Computed values

- PtCu (space group Pm-3m), at 12 GPa: DFT-PBE DOS within ~0.2 eV of E_F 1.030 states/eV per atom, mean Fermi velocity ⟨v_F⟩ 3.192 10⁵ m/s
- CoPdNi (space group P3m1): DFT (LDA) DOS within ~0.2 eV of E_F 1.298 states/eV per atom, mean Fermi velocity ⟨v_F⟩ 2.877 10⁵ m/s, spin polarization around the Fermi energy -71.35 %, maximum atom-resolved spin moment 1.828 μB
- FeMnSr2O6 (space group P4/mmm, #123), +0.75% biaxial strain in the (001) plane: DFT-PBE (remark: doubtful) DOS within ~0.2 eV of E_F 0.144 states/eV per atom, spin polarization around the Fermi energy 22.90 %
- copper monoselenide (space group P4/nmm, #129): PBEsol+D3(BJ) DOS within ~0.2 eV of E_F 0.663 states/eV per atom, mean Fermi velocity ⟨v_F⟩ 4.861 10⁵ m/s
- Mo2WC3 (space group P-6m2, #187), at 9 GPa: DFT (LDA) DOS within ~0.2 eV of E_F 0.188 states/eV per atom
- Ga3N2As (space group P3m1, #156), +1% biaxial strain in the (0001) plane, other dimensions held: MS2 DOS within ~0.2 eV of E_F 0.098 states/eV per atom
- BTaSi2 (space group R3m, #160), at 8 GPa: DFT-PBE DOS within ~0.2 eV of E_F 0.369 states/eV per atom, mean Fermi velocity ⟨v_F⟩ 5.890 10⁵ m/s
- AlCu (space group R-3m), +2.4% uniaxial strain along [0001], other dimensions held: rSCAN DOS within ~0.2 eV of E_F 0.289 states/eV per atom, mean Fermi velocity ⟨v_F⟩ 9.726 10⁵ m/s
- copper(I) gallium oxide (space group R3m, #160): DFT (LDA) DOS within ~0.2 eV of E_F 0.351 states/eV per atom, mean Fermi velocity ⟨v_F⟩ 1.830 10⁵ m/s
- Nb2TaN3 (space group Cm, #8), -0.75% uniaxial strain along [010]: DFT-PBE DOS within ~0.2 eV of E_F 0.080 states/eV per atom
- Pt2Ni2GeSi3 (space group Pm), +1.5% uniaxial strain along [010]: AM05 DOS within ~0.2 eV of E_F 0.238 states/eV per atom
- NbTiPb2O6 (space group P4/mmm, #123): DFT-PBE DOS within ~0.2 eV of E_F 0.243 states/eV per atom, maximum atom-resolved spin moment 0.000 μB
- In2GaTe2Se (space group Immm), +3% uniaxial strain along [010]: PBEsol+D3(BJ) DOS within ~0.2 eV of E_F 0.361 states/eV per atom
- bismuth monotelluride (space group Fm-3m, #225): PBE+D3(BJ) DOS within ~0.2 eV of E_F 0.789 states/eV per atom, total energy with respect to the P-3m1 structure 116.9 meV atom⁻¹
- W2IrPt (space group Pmm2): rSCAN DOS within ~0.2 eV of E_F 0.459 states/eV per atom, mean Fermi velocity ⟨v_F⟩ 5.778 10⁵ m/s
- SnInAg6 (space group Pmm2, #25), +1% biaxial strain in the (100) plane: DFT (LDA) DOS within ~0.2 eV of E_F 0.309 states/eV per atom, strain energy 1.743 meV atom⁻¹, mean in-plane stress (negative in compression) 1.497 GPa
- ordered Hf0.5Zr0.5 (space group Cmmm, #65), at 3 GPa: RPBE DOS within ~0.2 eV of E_F 1.620 states/eV per atom, mean Fermi velocity ⟨v_F⟩ 3.558 10⁵ m/s
- NaCrNbS4 (space group P2/m): DFT-PBEsol DOS within ~0.2 eV of E_F 0.262 states/eV per atom, spin polarization around the Fermi energy -59.80 %, maximum atom-resolved spin moment 2.550 μB
- Ba2NbTiO6 (space group P4/mmm), +1% biaxial strain in the (110) plane: SCAN DOS within ~0.2 eV of E_F 0.208 states/eV per atom
- Sc2Hf5ZrN2 (space group Amm2), -0.75% biaxial strain in the (100) plane: DFT-PBE DOS within ~0.2 eV of E_F 0.634 states/eV per atom, strain energy 1.715 meV atom⁻¹, mean in-plane stress (negative in compression) -1.944 GPa
- HfNi2Si2 (space group I4/mmm): DFT-PBE DOS within ~0.2 eV of E_F 0.526 states/eV per atom
- tantalum disilicide (space group I4/mmm, #139): PBE+SOC DOS within ~0.2 eV of E_F 0.279 states/eV per atom, mean Fermi velocity ⟨v_F⟩ 7.379 10⁵ m/s
- NbBiBa2O6 (space group P4/mmm, #123): RPBE DOS within ~0.2 eV of E_F 0.117 states/eV per atom
- Sn3CGe2 (space group I-4m2, #119), +2.25% biaxial strain in the (001) plane, other dimensions held: PBEsol+D3 DOS within ~0.2 eV of E_F 0.206 states/eV per atom
- heazlewoodite (nickel subsulphide): DFT-PBE DOS within ~0.2 eV of E_F 0.426 states/eV per atom
- AlGa2InSe6 (space group R3, #146), -2% uniaxial strain along [0001]: DFT-PBEsol (remark: doubtful: the k-mesh, or the interpolation on it, may be too coarse) DOS within ~0.2 eV of E_F 0.012 states/eV per atom
- Ru5W4Ti (space group P4/mmm, #123): DFT-PBEsol DOS within ~0.2 eV of E_F 0.846 states/eV per atom
- TaTi3Si4 (space group Pmmm): DFT-PBEsol DOS within ~0.2 eV of E_F 0.579 states/eV per atom
- IrPtSi (space group F-43m, #216): DFT-PBE DOS within ~0.2 eV of E_F 0.309 states/eV per atom, mean Fermi velocity ⟨v_F⟩ 10.07 10⁵ m/s
- Ga2La (space group P6/mmm, #191): DFT-PBEsol DOS within ~0.2 eV of E_F 0.554 states/eV per atom, mean Fermi velocity ⟨v_F⟩ 4.563 10⁵ m/s
- CuCo2 (space group I4/mcm, #140): LDA (VWN) DOS within ~0.2 eV of E_F 1.155 states/eV per atom, spin polarization around the Fermi energy -70.98 %, maximum atom-resolved spin moment 1.634 μB
- barium iron tantalate (space group P4/mmm, #123): DFT-PBE (remark: not the ground state) DOS within ~0.2 eV of E_F 0.238 states/eV per atom, spin polarization around the Fermi energy -55.97 %, maximum atom-resolved spin moment 3.542 μB